Formula  Space group  Case  Method  Remark  Result
barium zinc niobate  P-3m1  hole transport  HSE06 + spin-orbit coupling  -  thermopower S with 1e+18 carriers/cm³ at 600 K 811 μV/K; thermopower S with 1e+19 carriers/cm³ at 600 K 612 μV/K; thermopower S with 1e+20 carriers/cm³ at 600 K 414 μV/K; thermopower S with 1e+21 carriers/cm³ at 600 K 221 μV/K
BaInGeF  P4/nmm  electrons  HSE06 + spin-orbit coupling  -  thermopower S with 1e+20 carriers/cm³ at 600 K 2 μV/K; thermopower S with 1e+21 carriers/cm³ at 600 K 2 μV/K
hP12-tungsten diboride  P6_3/mmc  hole transport  r2SCAN + spin-orbit coupling  The undoped crystal's own electrons and holes change the coefficient by 10 μV/K or more up to 10²¹ per cm³ at 300 K, up to 10²¹ at 600 K and up to 10²¹ at 900 K, and the second set's often at heavier doping and lower temperature too. Those values, of which some even have their sign reversed, hang on the overlap, and on giving electrons and holes the same relaxation time. r2SCAN can close a real gap  thermopower S with 1e+21 carriers/cm³ at 600 K -5 μV/K
Ba2Mg2Sb3  C2/m  hole transport  HSE06 + spin-orbit coupling  -  thermopower S with 1e+21 carriers/cm³ at 600 K 13 μV/K